First-principles data

Within PET-OMAD-S (machine-learned potential), Hf3Ta3Si4 in Amm2 (-2% uniaxial strain parallel to [100]) is found to have a strain energy per atom of 3.683 meV per atom and a tension-positive uniaxial stress of -3.615 GPa.

Within PET-OMAD-S (machine-learned potential), B2SbAs in Cm (+3% uniaxial strain parallel to [100]) is found to have a strain energy per atom of 9.000 meV per atom and a tension-positive uniaxial stress of 6.043 GPa.

Pb5S2Se2Te in C2/m (-2.25% uniaxial strain parallel to [010]) was studied in PET-OMAD-S (machine-learned potential), where its strain energy per atom equals 5.996 meV per atom and its tension-positive uniaxial stress equals -3.138 GPa.

Within r2SCAN meta-GGA, Fe3Ge in Pm-3m (+2% uniaxial strain parallel to [001]) (remark: doubtful) is found to have a strain energy per atom of 1.246 meV per atom and a tension-positive uniaxial stress of 2.357 GPa.

Within DFT (PBEsol), rock salt tin telluride (+0.5% uniaxial strain parallel to [111]) is found to have a strain energy per atom of 0.073 meV per atom and a tension-positive uniaxial stress of 0.215 GPa.

Within r2SCAN meta-GGA, Pd7In in I4/mmm (uniaxial ε_[001] = -4.5%, ε_⊥ = 0) (remark: doubtful) is found to have a strain energy per atom of 22.41 meV per atom.

Within SevenNet-l3i5 (machine-learned potential), Ti3Cu4 in I4/mmm (-0.8% uniaxial strain parallel to [001]) is found to have a strain energy per atom of 0.360 meV per atom and a tension-positive uniaxial stress of -1.050 GPa.

high quartz (silica) (-0.8% uniaxial strain parallel to [0001]) was studied in r2SCAN meta-GGA, where its strain energy per atom equals 0.318 meV per atom and its tension-positive uniaxial stress equals -0.829 GPa.

C7H8O2Te in P-1 (-0.75% uniaxial strain parallel to [010]) was studied in rVV10, where its strain energy per atom equals 0.083 meV per atom and its tension-positive uniaxial stress equals -0.214 GPa.

Within PET-OMAD-S (machine-learned potential), Ti2BiSb3 in Fmm2 (ε_biax = +0.5% in the (001) plane) is found to have a strain energy per atom of 0.585 meV per atom and a direction-averaged in-plane stress σ_ip (positive for tension) of 0.886 GPa.

Ti3Se4 in C2/m (+3.6% shear, axes [010] and [001]) was studied in PET-OMat-S (machine-learned potential), where its strain energy per atom equals 3.207 meV per atom and its tangential stress equals 1.415 GPa.

CaPb3Ge2O8 in C2 (+0.5% uniaxial strain along [010]) was studied in DFT (PBEsol), where its strain energy per atom equals 0.122 meV per atom and its tension-positive uniaxial stress equals 0.515 GPa.

Within PET-OMat-S (machine-learned potential), W2Ir3Co3 in P-6m2 (ε_biax = -0.75% in the (11-20) plane) is found to have a strain energy per atom of 2.860 meV per atom and a direction-averaged in-plane stress σ_ip (positive for tension) of -4.582 GPa.

Within rVV10, C6H11NO5 in P1 (+1% uniaxial strain along [010]) is found to have a strain energy per atom of 0.111 meV per atom and a tension-positive uniaxial stress of 0.408 GPa.

PtNi7 in Cmmm (+1.6% biaxial strain in the (001) plane) was studied in PET-OMat-S (machine-learned potential), where its strain energy per atom equals 4.133 meV per atom and its direction-averaged in-plane stress σ_ip (positive for tension) equals 3.441 GPa.

Within DFT-LDA, TiSi2O6 in C2 (+5.4% shear, axes [001] and [010]) is found to have a strain energy per atom of 1.697 meV per atom and a tangential stress of 0.836 GPa.